DFT results

monolayer 1T-PtS2 was studied in r2SCAN+rVV10 (remark: a thin slab's edges, which may be those of its other face), where its valence band maximum relative to the vacuum level equals -6.68 eV and its conduction band minimum relative to the vacuum level equals -4.60 eV.